Formula; Space group; Method; Magnetization M [μB/atom]
TaCoNi2; No. 38; r2SCAN; 0.00
MgSc6Hf(AsO4)8; No. 121; r2SCAN; 0.00
AgZn6AlTe2S6; No. 42; r2SCAN; 0.00
LaCdAsSe; No. 59; r²SCAN+rVV10; 0.00